First-principles data

Within GGA-PBEsol, GaAlCuLiSe$_{4}$ (space group C2) is found to have a computed band gap of 0.8 eV. SnPb$_{7}$Te$_{8}$ (space group Fm$\bar{3}$m) was studied in GW (G0W0@r2SCAN), where its computed band gap equals 0.7 eV. Within GW (G0W0@PBEsol), RbTl$_{2}$AsF$_{6}$ (space group Fm$\bar{3}$m) (in the Cs$_{2}$RbAsF$_{6}$ lattice) is found to have a computed band gap of 4.2 eV. VRh (space group P4/mmm) was studied in M06-SX, where its computed band gap equals 0.0 eV. HoOF (space group R-3m) was studied in TASK, where its computed band gap equals 1.6 eV. Within r²SCAN, GeSb$_{4}$STe$_{6}$ (space group P$\bar{3}$m1) is found to have a computed band gap of 0.3 eV. C$_{14}$H$_{12}$O$_{8}$S$_{4}$ (space group P$\bar{1}$) (uniaxially strained by +2.4% along [100]) was studied in M06-2X, where its computed band gap equals 4.1 eV. Within evGW@r2SCAN, Ga$_{3}$In$_{2}$P$_{4}$As (space group Cm) is found to have a computed band gap of 1.9 eV.